* HgPdCl6 (P-31c): r2SCAN+rVV10 hole mass (in the ab plane) 2.3 m_e, hole mass (along c) 1.9 m_e
* Sc5HfPd4 (P4/mmm): r²SCAN wavelength (dip in reflectance) 400 nm, reflectance (dip in reflectance) 27 %
* Ba2ZnRuO6 (Fm-3m): r²SCAN calculated band gap 0.00 eV
* ScZrV2O6 (P1, #1): r2SCAN+U mean Bader basin volume (Sc) 8.5 Å³, mean Bader basin volume (Zr) 10.3 Å³, mean Bader basin volume (V) 8.9 Å³, mean Bader basin volume (O) 12.8 Å³
* lanthanum tungsten nitride (C2/c, #15): r²SCAN electrons per atom (filled shells, La 5d) 1.3, band centre from the valence band top (filled shells, La 5d) -2.21 eV, electrons per atom (filled shells, La 4f) 0.2, band centre from the valence band top (filled shells, La 4f) -1.17 eV, electrons per atom (filled shells, W 5d) 3.7, band centre from the valence band top (filled shells, W 5d) -3.37 eV
* KYGa2I6 (R3, #146): r2SCAN+rVV10 energy above hull 100 meV/atom, cohesive energy 3.07 eV/atom, density 4.13 g/cm³, formation energy with spin-orbit coupling -1.053 eV/atom
* oxovanadium(V) phosphate (P21/c, #14): r²SCAN electron density of states mass 2.9 m_e, effective density of conduction states at 300 K 1.2e+20 per cm³, distance to the next conduction band 0.09 eV, hole mass 3.1 m_e, hole density of states mass 5.1 m_e, effective density of valence states at 300 K 2.9e+20 per cm³
* LaIrCu4 (Cmmm, #65): r²SCAN volume 15.6 Å³ per atom
* Li4Sc3NpTe8 (R-3m): r2SCAN+rVV10 electron effective mass 0.48 electron masses
* Na4RaBr6 (Cmcm, #63): r2SCAN+rVV10 mean Bader charge (Na) 0.87 e, mean Bader charge (Ra) 1.59 e, mean Bader charge (Br) -0.85 e
* Tm3Pt (Pnma, #62): r²SCAN mean Bader basin volume (Tm) 22.6 Å³, mean Bader basin volume (Pt) 36.1 Å³
* Ru2Rh4Pd (R-3m, #166): r²SCAN (remark: metallic, and in good metals electrons carry most of the heat) bulk over shear modulus 1.83, longitudinal sound speed 6.22 km/s, transverse sound speed 3.50 km/s, mean sound speed 3.89 km/s, Debye temperature 483 K, minimum lattice thermal conductivity 1.3 W/(m K)